| compound | space group | functional | result |
|---|---|---|---|
| Zn$_3$SSe$_2$ | Imm2, #44 | PBE0@PBE | calculated E$_{gap}$ 3.33 eV |
| CuBi$_2$ScSe$_5$ | P3m1, #156 | PBE+D3(BJ) | average volume per atom 24.8 Å3/atom |